Computed values

the Bi$_{2}$O$_{2}$Se(101)/SnF$_{4}$(001) interface was studied in r2SCAN+rVV10 with HSE06 band edges, where its valence-band offset (Bi$_{2}$O$_{2}$Se minus SnF$_{4}$) equals 5.20 eV.